Calculated properties

## Sn-for-Ru substitution in amorphous Ru₅₀Zr₅₀, site-averaged
DFT (r2SCAN) results
remark: not checked against measurements; a learned potential made the glass; sites were chosen for an easy hop of the host's atom
barrier to hop into a neighbouring Ru vacancy: 0.94 eV

## Bi-for-Ru substitution in amorphous Ru₅₀Ta₅₀, site-averaged
PBEsol on r2SCAN geometries results
remark: not checked against measurements; a learned potential made the glass; only 1 site gave a value; sites were chosen for an easy hop of the host's atom
barrier to hop into a neighbouring Ru vacancy: 0.49 eV